Task: estimate the r2SCAN result for tetragonal LaFe₂Si₂(101) (space group #139) (outermost layer a half-occupied layer of La, subsurface Fe).
Answer: work function 2.94 eV

Q: What does r2SCAN give for tetragonal La₂Y₂Sn₂O(101) (space group #139) (outermost layer YO, subsurface La)?
A: The work function is 2.39 eV.

Task: estimate the r2SCAN result for tetragonal Cu₆Fe₂SnS₈(111) (space group #115) (outermost layer Cu₂FeSnS₄, subsurface Cu₄FeS₄).
Answer: work function 5.49 eV

Q: What does r2SCAN give for the (10-10) surface of Ho3Mn3Ga2Si (space group P-62m) (ending in half a plane of Ho over Ho, Ga and Mn)?
A: The work function is 2.89 eV.

Task: estimate the r2SCAN result for the (110) surface of Sc5Rh4Si10 (space group P4/mbm) (ending in half a plane of Sc over 2 Si).
Answer: work function 3.79 eV

Task: estimate the r2SCAN result for A15 V₃Ir(110) (space group #223) (outermost layer V, subsurface V and Ir).
Answer: work function 4.11 eV

Q: What does r2SCAN give for the (0001) surface of Sc5Sn3 (space group P63/mcm) (ending in Sc3Sn3 over 2 Sc)?
A: The work function is 4.36 eV.

Q: What does r2SCAN give for tetragonal La₄Sn₂O(001) (space group #139) (outermost layer La, subsurface Sn)?
A: The work function is 2.61 eV.